First-principles data

| Compound | Theory | Remark | Result |
|---|---|---|---|
| LiBr (110) [Fm3̄m]/AlP (110) [F4̄3m], lattice match 2 | r²SCAN+rVV10 | - | work of separation (WoS) 0.902 J/m²; shortest interfacial contact distance 2.53 angstrom; interface dipole -1.16 eV |
| FeCo (110) [Pm3̄m]/ZnAl₂O₄ (110) [Fd3̄m] | r²SCAN+rVV10 with HSE06 band edges | this method failed a lab check: a barrier's change between two metals on one substrate | Schottky barrier to the conduction band 2.43 eV; Schottky barrier to the valence band 3.61 eV |